First-principles data

gaseous Si(nBu)F3, name: butyltrifluorosilane
functional: G0W0@ωB97X-D3(BJ)//ωB97X-D3(BJ)
remark: not checked against measurements
negative of the energy of occupied level 17 relative to vacuum, counted from the highest, degenerate levels grouped: 21.5 eV
negative of the energy of occupied level 18 relative to vacuum, counted from the highest, degenerate levels grouped: 23.9 eV
negative of the energy of occupied level 19 relative to vacuum, counted from the highest, degenerate levels grouped: 25.8 eV
negative of the energy of occupied level 20 relative to vacuum, counted from the highest, degenerate levels grouped: 37.6 eV
negative of the energy of occupied level 21 relative to vacuum, counted from the highest, degenerate levels grouped: 38.4 eV